| Crystal | Symmetry | Theory | Lowest optical phonon at the zone centre (negative if imaginary) [cm⁻¹] | Resistivity from phonons at 300 K (in the basal plane) [μΩ cm] | Resistivity from phonons at 300 K (along c) [μΩ cm] | Electron-phonon coupling constant λ | Electrons' mean free path at 300 K [nm] |
|---|---|---|---|---|---|---|---|
| tetragonal Ta2Pd | No. 140 | DFT-PBEsol | 62.68 | 98.81 | 52.04 | 0.828 | 1.799 |